Computed values

compound & space group & system & theory & average nearest-neighbour interatomic distance [angstrom] & separation of the film's two opposite outermost atomic planes [angstrom] & closest atom–atom distance [angstrom] \\
\hline
MoW(100) slab & #65 & film thickness 7.9 Å & DFT (PBEsol) & 2.641 & 6.013 & 2.612 \\